DFT results

| formula | system | method | remark | ⁶⁷Zn NQCC (C_Q) [MHz] |
|---|---|---|---|---|
| amorphous InGaZnO4 quenched at 3 K/ps | Zn atom (bonded to 4 O; to 5 O without the defect; 2.18 Å from the defect) at an O vacancy (charge +2; the missing O was bonded to 1 In, 1 Ga and 2 Zn; nearest metals Zn at 2.1 Å, Zn at 2.2 Å, Ga at 2.2 Å, In at 2.3 Å and Ga at 2.9 Å) | HSE06 on r2SCAN geometries | such values missed their lab check; a learned potential made the glass | -22.3 |